1. VPtPdCu in F-43m: HSE12s density of states within about 0.2 eV of the Fermi level 0.625 states/eV per atom, mean Fermi velocity 3.011 10⁵ m/s
2. Sb in Im-3m, at 4 GPa: HSEsol density of states within about 0.2 eV of the Fermi level 0.494 states/eV per atom, mean Fermi velocity 17.58 10⁵ m/s